Computed values

Crystal, Symmetry, Theory, Formation energy per atom [eV/atom]
orthorhombic YLaGe₂, Amm2, LDA, -0.87